elementary step CH₂NH₂* + * → CH₂NH* + H* on Ru(101̄5) by harmonic transition-state theory on r²SCAN+rVV10//rev-vdW-DF2 (remark: the same calculation in rev-vdW-DF2 missed its lab check on barriers) -> log10 of the forward rate constant in s⁻¹ (200 °C) 3.5, log10 of the forward rate constant in s⁻¹ (300 °C) 5.2, log10 of the forward rate constant in s⁻¹ (400 °C) 6.4, log10 of the backward rate constant in s⁻¹ (300 °C, per site at unit coverages) 1.0